crystal	method	remark	result
melt-quenched amorphous N53.5Si46.5 (ρ = 2.68 g/cm³)	r2SCAN+rVV10	a learned potential made the glass; this method failed its lab check; its conductivities tend to be low	harmonic Allen-Feldman heat conductivity at 300 K 1.23 W m⁻¹ K⁻¹; thermal diffusivity α at 300 K 0.647 mm²/s
melt-quenched amorphous Si0.7Sc0.3O1.69N0.11	r²SCAN	a learned potential made the glass	per-atom formation energy -2.994 eV/atom